DFT results

m-zirconia, germanium replacing zirconium (Ge_Zr), charge -1, spin 1/2, about C1 symmetry, nucleus: Zr with 7 O at 2.04 to 2.28 Å, 3.65 Å from the atom with the most spin by HSE (remark: this charge is never the stable one; the isotropic part is numerically unsure by about 3 MHz; the isotropic part lacks core polarization) -> ⁹¹Zr Fermi contact term A_iso -7.00 MHz